First-principles data

Within r2SCAN shifted to the HSE06 gap, Rb₂KCuO₂ (Pnnm, orthorhombic) is found to have an a-axis refractive index at 589 nm of 1.82, an index of refraction for b-polarized light (589 nm) of 1.87 and a c-axis refractive index at 589 nm of 1.84. Cu2MgSiSe4 (Pmn21) was studied in DFT (r2SCAN), where its number of 3d electrons per copper atom in filled states equals 9.8, its Cu 3d-band center vs. VBM (occupied states) equals -1.71 eV, its number of 3p electrons per silicon atom in filled states equals 2.3, its number of 4p electrons per selenium atom in filled states equals 4.8 and its Se 4p-band center vs. VBM (occupied states) equals -3.75 eV.